Calculated properties

| Crystal | Symmetry | Method | Remark | Mixing energy relative to Mo and Ru in the Im-3m structure [meV/atom] |
|---|---|---|---|---|
| cubic Mo3Ru | Fm-3m | RPBE | doubtful: the cell and its end members may not have kept one structure | 16.13 |